We ran HSE06 on a neutral Sr vacancy in Ba3SrPt3 (R-3) (28-atom cell, from the pure elements) (remark: doubtful: it includes the strain energy of another functional's geometry) and found that its formation energy E_f is 2.04 eV.
When the neutral strontium vacancy in YCa2SrSe4 (P2/m, monoclinic) (supercell of 32 atoms) is calculated with PBEsol, the N(E) within ~0.4 eV of EF is 0.197 states/eV per atom.